Calculated properties

compound	functional	minimum atom–atom distance between film and substrate [Å]	interface dipole (ID) [eV]
Li3As(0001) [P63/mmc] covered by LaZn(110) [Pm-3m]	r2SCAN+rVV10	2.52	1.11